Simulation summary

| Formula | Space group | Method | E_form [eV atom⁻¹] |
|---|---|---|---|
| indium scandium nitride (In₅ScN₆) | Cm, monoclinic | PET-OMAD-S (machine-learned potential) | -0.3 |